[PBEsol ΔSCF on r2SCAN+rVV10 geometries] bare, unpassivated (110) RuAl, surface Ru atom (bonded to 6 Al and 4 Ru, and to Cl and W of the adsorbate; 0.2 Å above the adsorbate-free surface's top heavy atom; one of 2 alike) beside reacted WOCl4 (split into Cl3OW (on Al and Ru) and Cl (on Al and Ru)), 1.00 nm⁻² coverage (remark: its lab check passed, but had no case like this; other products may be lower): ΔBE(Ru 3d5/2) vs. the substrate peak = 0.48 eV